DFT results

1. Sr2ZrTiO6 [Amm2], initial symmetry: Cm (No. 8): rigid-ion Morse (force field) energy relative to the Amm2 structure 0.00 meV/atom